Simulation summary

DFT (r2SCAN) predicts that an O atom (bonded to 1 In and 3 Zn; 3.79 Å from the defect) at interstitial H (charge -1; as a hydroxyl; nearest metals Zn at 2.4 Å, In at 2.6 Å, Zn at 2.6 Å, In at 2.7 Å and Zn at 2.9 Å) in amorphous In-Ga-Zn oxide (In:Ga:Zn = 5:1:3) (remark: not checked against measurements; a learned potential made the glass; it may ionize in a larger cell; metals trap two of the electrons, and in HSE06 such forms are almost never as stable as charge +1; includes a lasting rearrangement of the glass; without the cell's charged background, about 0.2 eV higher per unit of positive charge; with the core hole its sign may differ) has an initial-state O 1s binding-energy shift (relative to its element's mean in the defect-free film) of -0.70 eV and an initial-state O 1s binding-energy shift (relative to the same atom without the defect) of -0.67 eV. r²SCAN with HSE06 band edges gives Ge on P's site in zinc-blende BP [F-43m] (remark: this method missed its lab check) a highest stable charge of 0.00 e and a lowest stable charge of -1 e. rev-vdW-DF2 gives the band of the umbrella of CH3 bonded to Ru and Si (2 modes per cell) at the reacting site before the step Cl* + SiMe3* → SiMe3Cl (earlier: SiMe3Cl dissociates at its bond to Cl) on Ru(0001) (clean) (supercell cross-section 1.0 nm²) (remark: such values missed their lab check in r2SCAN+rVV10) a harmonic wavenumber (intensity-weighted mean) of 1272 cm-1. transition-state theory on rev-vdW-DF2//r²SCAN+rVV10 predicts that the reaction MoO2Cl2 → MoO2Cl* + Cl* at a full inhibitor layer of butanoic acid (bound by nPrCOOH → C4H7O* + O* + ½ H2; 3.9 per nm²), less one molecule per cell, on bare Mo(110) slab (lateral cell area 1.54 nm², under 10 Pa of gas) (remark: not checked against measurements; with estimated vibrations) has a log10 of the forward rate per site in s⁻¹, ignoring the reverse reaction (400 °C) of 4.2. DD-r²SCAN gives Ta_i in baddeleyite-type hafnia (M_tot = 1 μ_B at q = -2, M_tot = 0 μ_B at q = -3) (remark: one charge is never the lowest (negative U); the carrier changes its orbital on the way; such barriers missed their lab check, and real ones can be far lower) a classical capture barrier from the configuration-coordinate curves (electron capture at charge -2) of 0.08 eV and a Marcus capture barrier (electron capture at charge -2) of 0.03 eV. rev-vdW-DF2 predicts that C_Ti defect at a depth of 1.3 Å in Si-terminated C49-TiSi2(021) (axes a < c < b, C relaxes off the site) (remark: the real surface would probably be partly covered by its own adatoms) has a height of C above the clean surface's top atoms of 0.21 Å, a displacement of C from the lattice site of 2.19 Å, a distance from C to the nearest Si of 1.77 Å, a distance from C to the nearest Ti of 2.09 Å, a Bader charge of C of -1.97 e and a largest displacement of a host atom of 0.24 Å. PBEsol on r²SCAN geometries predicts that vacancy-assisted Si migration in dimolybdenum nitride (Mo2N) [I41/amd, #141] (substitutional on the Mo site, paired with V_Mo) (remark: the same calculation in r2SCAN missed its lab check; the host's order may not be its lowest; the perfect host can distort, which makes this less sure; may not be converged with the cell's size) has an activation energy of diffusion at a fixed vacancy concentration of 2.33 eV. PBE0-D3(BJ)//ωB97X-D3(BJ) gives the gas-phase dissociation Si(OH)(OEt)2 → Si(OH)(OEt) + OEt (remark: not checked against measurements; a structure keeps a stray imaginary mode) a bond dissociation energy at 0 K of 2.76 eV.